With binary-encounter-Bethe (BEB) theory on Hartree-Fock orbitals with an ωB97M-V threshold, we obtain for gaseous ZnCl(hfac) (name: chloro(hexafluoroacetylacetonato)zinc) (remark: not checked against measurements) a total electron-impact ionization cross section at 12 eV of 0.156 Å², a total electron-impact ionization cross section at 15 eV of 1.18 Å², a total electron-impact ionization cross section at 20 eV of 3.44 Å², a total electron-impact ionization cross section at 30 eV of 9.00 Å², a total electron-impact ionization cross section at 50 eV of 15.6 Å² and a total electron-impact ionization cross section at 70 eV of 18.3 Å².

With binary-encounter-Bethe (BEB) theory on Hartree-Fock orbitals with an ωB97M-V threshold, we obtain for gaseous BMe2(NCO) (name: (isocyanato)dimethylborane) (remark: not checked against measurements) a total electron-impact ionization cross section at 12 eV of 0.154 Å², a total electron-impact ionization cross section at 15 eV of 0.736 Å², a total electron-impact ionization cross section at 20 eV of 2.97 Å², a total electron-impact ionization cross section at 30 eV of 6.76 Å², a total electron-impact ionization cross section at 50 eV of 10.2 Å² and a total electron-impact ionization cross section at 70 eV of 11.2 Å².

Calculations on gaseous NbCl5(AsH3) (name: (arsine)pentachloroniobium) with binary-encounter-Bethe (BEB) theory on Hartree-Fock orbitals with an ωB97M-V threshold (remark: not checked against measurements; Hartree-Fock's electronic state may differ from DFT's) yield a total electron-impact ionization cross section at 12 eV of 0.285 Å², a total electron-impact ionization cross section at 15 eV of 2.40 Å², a total electron-impact ionization cross section at 20 eV of 8.34 Å², a total electron-impact ionization cross section at 30 eV of 16.1 Å², a total electron-impact ionization cross section at 50 eV of 22.2 Å² and a total electron-impact ionization cross section at 70 eV of 23.2 Å².

With binary-encounter-Bethe (BEB) theory on Hartree-Fock orbitals with an ωB97M-V threshold, we obtain for gaseous GeH3Br (name: bromogermane) (remark: not checked against measurements) a total electron-impact ionization cross section at 12 eV of 0.493 Å², a total electron-impact ionization cross section at 15 eV of 1.82 Å², a total electron-impact ionization cross section at 20 eV of 4.16 Å², a total electron-impact ionization cross section at 30 eV of 6.98 Å², a total electron-impact ionization cross section at 50 eV of 8.73 Å² and a total electron-impact ionization cross section at 70 eV of 8.74 Å².